Within BEEF-vdW, Hf2ZrSnSe8 in C2/m (remark: doubtful: it includes the strain energy of another functional's geometry) is found to have a formation energy per atom of -1.0 eV per atom.
MgCN2 in R-3m was studied in AM05, where its atomic volume equals 11 Å³ per atom.
Within GGA-PBEsol, rhombohedral Ba2 Bi1 O6 Os1 in R-3 (P = 6 GPa) (remark: not the ground state) is found to have a lowest ω_opt(Γ) (< 0 if imaginary) of 50.13 cm-1.
Within SOGGA, KNaYScS4 in P2/m (remark: doubtful: it includes the strain energy of another functional's geometry) is found to have a formation energy per atom of -1.8 eV per atom.